Calculated properties

crystal & case & theory & remark & result \\
\hline
oxygen at the Σ13 (510)[001] symmetric tilt boundary of body-centered cubic Mo & one solute atom per 0.76 nm² & r²SCAN & not checked against measurements & ΔEFS, interstitial solute from bulk Mo to the cleaved surface, solute not relocated after cleavage (negative if bound) -3.72 eV \\
interfacial O in the Mo(110)/N-TaN(0001) coincidence interface (N-terminated TaN, WC structure type) & one solute atom per 1.05 nm², matched at 15:14 surface cells, rotated by 0.4°, TaN strained by 1.4% and -0.7% & r²SCAN & not checked against measurements; an idealized interface, with no sites tried inside the TaN; the fracture surfaces are metastable; the host has moments that may be an artifact & E_seg^FS, interstitial solute from bulk Mo to the TaN fracture surface (negative = bound) -3.39 eV \\
N at the coincidence interface of Mo(110) with TiN(001) & one solute atom per 0.84 nm², matched at 12:10 surface cells, rotated by 26.2°, TiN strained by -1.9% and -4.1% & r²SCAN & not checked against measurements; an idealized interface, with no sites tried inside the TiN; the fracture surfaces are metastable & E_seg^FS, interstitial solute from bulk Mo to the TiN fracture surface (negative = bound) 0.64 eV \\